Computed values

Ir growth on Ir(111) by thermal ALD with Ir(C2H4)2Cp–O₃–H₂ cycles, doses: 10 Pa for 2 s then 100 Pa for 10 s then 100 Pa for 10 s, with 5 s purges
functional: a mean-field microkinetic model on RPBE//rev-vdW-DF2 (worse than guessing on published processes)
remark: this model missed its lab check; the model has no sink for the precursor's carbon, so any that stays limits growth; etching; that may be false, as this functional puts deposition too far uphill; etching may be this functional's error
net GPC (Ir, 100 °C): -1.5 atoms/nm²
net GPC (Ir, 200 °C): -5.8e+06 atoms/nm²
net GPC (Ir, 300 °C): -5.3e+06 atoms/nm²
net GPC (Ir, 400 °C): -4.9e+06 atoms/nm²

IrSi growth on Si-terminated IrSi(011) (unit cell with b < a < c) by thermal ALD with Ir(CH₂CHCH₂)₃, SiH₄ and H₂ dosed in that order, doses: 10 Pa for 2 s then 100 Pa for 10 s then 100 Pa for 10 s, with 5 s purges
functional: a mean-field microkinetic model on optB88-vdW//rev-vdW-DF2 (worse than guessing on published processes)
remark: this model missed its lab check; growth from the precursor alone may be false; the model has no sink for the precursor's carbon, so any that stays limits growth; self-limited growth, off the film's composition, with solid SiC favoured
net GPC (Ir, 200 °C): 2.0 atoms/nm²
net GPC (Si, 200 °C): 3.3 atoms/nm²